First-principles data

[HSE] Sr2CuAu3As4 (space group P-4m2): theoretical energy gap including spin-orbit interaction = 0.00 eV
[r²SCAN] TiCoNi2 (space group No. 139): imaginary dielectric function ε_2 (interband only) at 3 eV = 31, imaginary dielectric function ε_2 (interband only) at 5 eV = 9.1